Simulation summary

* methylated a-SiO$_2$ (SiOCH model) with 2.8 Si-CH$_3$ and 1.4 OH per nm², reaction O-H* + SiH3(nBu) → O-SiH2(nBu)* + H2 (SiH3(nBu) = butylsilane), simulation cell cross-section 1.45 nm²: r²SCAN+rVV10 (remark: this method missed its lab check on barriers; one patch of a glass that a learned potential made; the slab may have a lower form) activation barrier from the adsorbed state 1.58 eV, ΔE‡ relative to the separated reactants 0.98 eV
* elementary step Rh(CH$_3$C(CH$_2$)CH$_3$)(PF$_3$)$_2$* → Rh(PF$_3$)$_2$* + CH$_3$C(CH$_2$)CH$_3$* over Al–Rh-terminated RhAl(110): rev-vdW-DF2 (remark: this method missed its lab check; a bond is so stretched that an adsorbate may be little more than its pieces; no saddle was found on the path) maximum energy along the proposed reaction path, relative to the adsorbed reactant 0.00 eV
* bixbyite In$_2$O$_3$ [No. 206], C–N complex ($\mathrm{C_{O}}$–$\mathrm{N_{O}}$), charge +3, C1 symmetry, atom: the defect's N, with 1 C and 3 In as neighbours: DFT-r2SCAN largest eigenvalue of the on-site force-constant matrix (all other atoms held fixed) 56.8 eV/Å², on-site force constant along the intermediate principal axis (all other atoms fixed) 22.2 eV/Å², self-force constant along the softest principal axis with the rest of the lattice frozen 7.97 eV/Å²
* ferroelectric Pca2_1 ZrO$_2$(001) film sandwiched between Mo(110) electrodes under short-circuit conditions, 8 cation planes thick, bcc Mo strained to fit the film, abrupt single-domain model, polarization counted from cubic fluorite, planes counted from the interface that the polarization points away from: r²SCAN+rVV10 (remark: not checked against measurements) mean cation Bader charge q$_{Bader}$ in cation plane 1 2.45 e, mean cation Bader charge q$_{Bader}$ in cation plane 2 2.68 e, mean cation Bader charge q$_{Bader}$ in cation plane 3 2.68 e, mean cation Bader charge q$_{Bader}$ in cation plane 4 2.68 e, mean cation Bader charge q$_{Bader}$ in cation plane 5 2.68 e, mean cation Bader charge q$_{Bader}$ in cation plane 6 2.68 e
* bare W(100) surface, one impact of a neutral 25 eV He atom, target at 0 K, bombarded at normal incidence, line of incidence 0.70 Å from W in the surface plane and 1.57 Å from W 1.5 Å beneath it, depth zero at the highest host atom, negative on the vacuum side: r²SCAN molecular dynamics (remark: one trajectory, not a mean) distance from the projectile to the nearest atom at 10.8 fs 1.45 Å, distance from the projectile to the nearest atom at 12.8 fs 2.06 Å, distance from the projectile to the nearest atom at 18.9 fs 1.80 Å, distance from the projectile to the nearest atom at 25 fs 1.54 Å, distance from the projectile to the nearest atom at 31.4 fs 2.06 Å, distance from the projectile to the nearest atom at 37.2 fs 3.93 Å
* dissociation of adsorbed CH$_2$OH into adsorbed CHOH and an adsorbed H atom on Si-terminated IrSi(011) (axes b < a < c): r²SCAN+rVV10//rev-vdW-DF2 (remark: not checked against measurements) ΔE$_r$ (each adsorbed species calculated separately) 0.20 eV
* amorphous InGaZnO$_4$ quenched at 3 K/ps, O atom (bonded to 1 In, 1 Ga and 1 Zn at 1.80 to 2.16 Å), quenched, defect-free, sample ID 2: DFT-r2SCAN (remark: such values missed their lab check; a learned potential made the glass) ¹⁷O C_Q 4.94 MHz, asymmetry η$_Q$ of the quadrupole coupling tensor 0.32
* monoclinic (P21/c) Hf0.5Zr0.5O2 with La on 6.25% of the cation sites, Ge on 3.12% of the cation sites and compensating vacancies on 1.56% of the O sites, stress-free, one quasi-random Zr15Hf14La2GeO63 cell: DFT-HSE06 (remark: not checked against measurements) pseudocubic short-axis length 5.164 Å, intermediate-length cell edge in the pseudocubic setting 5.191 Å, largest pseudocubic lattice parameter 5.351 Å
* reaction chain-C6* → CCCC* + C2* on Al-terminated γ-TiAl(110), chain-C6: a chain of bare carbon atoms: r²SCAN+rVV10//rev-vdW-DF2 (remark: not checked against measurements; the slab's lower magnetic state isn't used) ΔE$_r$ (each adsorbed species calculated separately) 0.62 eV
* amorphous InGaZnO_x (In/Ga/Zn molar ratio 2/1/1), O atom (bonded to 1 In and 2 Ga; 2.33 Å from the defect) at an O vacancy holding one H (charge -1; as H on metal; the missing O was bonded to 3 In and 1 Ga; nearest metals In at 1.8 Å, In at 2.4 Å, Ga at 2.6 Å, In at 3.5 Å and In at 3.6 Å): DFT-r2SCAN (remark: not checked against measurements; a learned potential made the glass; it may ionize in a larger cell; metals trap two of the electrons, and in HSE06 such forms are almost never as stable as charge +1; includes a lasting rearrangement of the glass; without the cell's charged background, about 0.2 eV higher per unit of positive charge; with the core hole its sign may differ) O 1s BE shift (initial state only) vs. mean O BE of the defect-free film -0.15 eV, initial-state contribution to the O 1s binding energy shift, referenced to the same atom with no defect present -0.30 eV
* the gas-phase dissociative electron attachment e⁻ + YI3 → YI2 + I⁻: ωB97M-V//ωB97X-D3(BJ) (remark: not checked against measurements) thermodynamic energy threshold E$_{thr}$ at 0 K 0.90 eV
* Σ35 (513)[11-2] symmetric tilt grain boundary in rock-salt TiN: DFT-r2SCAN (remark: not checked against measurements) work of separation 2.88 J m-2